Computed values

Crystal	Symmetry	Case	Method	Remark	Result
Ga4SnSb2Se	I-42m	C on Sb's site	a hydrogen-like model (on r2SCAN+rVV10's band mass)	a hydrogen-like estimate	acceptor CTL w.r.t. VBM 0.02 eV; deepest defect level measured from the nearest band edge 0.02 eV
Y₃Fe₅Al₁₉	Cmcm	-	r2SCAN	-	maximum local magnetic moment 1.85 μB; saturation magnetization 0.00 T; magnitude of the spin polarization at the Fermi level 0.00 %; energetic preference for ferromagnetism over the lowest-lying alternative ordering -37 meV per magnetic atom
BaCoSiO₄	P6₃	-	r2SCAN	-	K0 77 GPa
Ni₅Al₆(011̄4) slab	P3̄m1	without spin polarization	r2SCAN	-	surface energy 1.79 J m⁻²